Nd2O2S(01-11)/ZnSe(110), lattice match 2 by r²SCAN+rVV10 with HSE06 band edges (remark: 4f levels left out) → valence offset (film less substrate) -0.844 eV, conduction offset (film less substrate) 0.706 eV